DFT results

an unsupported (001) nanosheet comprising 4 cationic layers of orthorhombic Pca21-HfO2 (polar direction c, 26 Å² surface cell with 1 F⁻ attached to the positive face and 1 O exchanged for F on the negative face) was studied in one-shot HSE06 on r2SCAN+rVV10 orbitals and geometries (remark: not checked against measurements), where its surface energy γ (mean of both faces, relative to the crystal and free HF and H2O at 0 K) equals 1.06 J m⁻², its E_rel w.r.t. bulk monoclinic P21/c, HF(g) and H2O(g) at 0 K equals 506.1 meV per cation and its parent-crystal ΔE vs. bulk monoclinic (P21/c) equals 71.9 meV per cation.

a free-standing (011) film of 8 cation layers cut from monoclinic (P21/c) ZrO2 (at +1.5% biaxial strain, bare) was studied in r2SCAN on r2SCAN+rVV10 geometries (remark: not checked against measurements), where its surface energy γ (mean of both faces, relative to the equally strained crystal) equals 1.53 J m⁻², its energy above the unstrained bulk P21/c phase equals 474.5 meV per cation, its energy of the bulk counterpart under the same strain above the strain-free bulk P21/c phase equals 7.3 meV per cation and its absolute electrostatic potential energy difference between the vacuum regions on either side of the slab equals 0.00 eV.